Computed values

formula; space group; system; theory; remark; result
Mg2Ru2P; P4/mbm, no. 127; -; r2SCAN; metallic, and in good metals electrons carry most of the heat; "bulk over shear modulus 2.22; longitudinal sound speed 6.18 km/s; transverse sound speed 3.28 km/s; mean sound speed 3.67 km/s; Debye temperature 437 K; minimum lattice thermal conductivity 1.1 W/(m K)"
Ca2NiRhO6; P21/c; -; r2SCAN+U; -; "energy above hull 21 meV/atom; density 5.02 g/cm³"
neptunium bismuthide; Fm-3m, no. 225; recoil-free γ-ray resonance absorption by neptunium-237; r2SCAN+rVV10; -; isomer shift against NpAl2 (Np) 23 mm/s
Gd2Co7-type Th2Fe7; -; -; r2SCAN; -; "shear modulus 52.9 GPa; Young's modulus 138 GPa; Poisson ratio 0.30; density 9.86 g/cm³; hydrostatic bulk modulus 116 GPa; universal anisotropy index 0.10"